DFT results

The band of the rock of CH3 bonded to N (the 3rd highest in wavenumber of 4 such; 5 modes per cell) at the reacting site after the step O-SiMe3* + SiH(NMe2)3 → O-SiH(NMe2)2* + SiMe3(NMe2) (earlier: SiMe3(NMe2) binds at O-H and loses NMe2 as HNMe2) on alpha-cristobalite SiO2 (101) surface carrying 4.9 × 10¹⁴ single silanols/cm² (1.6 nm² cell) was studied in r2SCAN+rVV10 (remark: not checked against measurements; the product may have lower forms), where its I_IR per cell (E ⊥ surface) equals 120 km/mol.